Ti at the Σ3 (112)[1-10] symmetric tilt grain boundary in bcc Mo, one solute atom per 0.73 nm² by r2SCAN (remark: this method missed its lab check) → solute binding energy at the most stable site relative to a substitutional site in bulk Mo, negative if bound 0.13 eV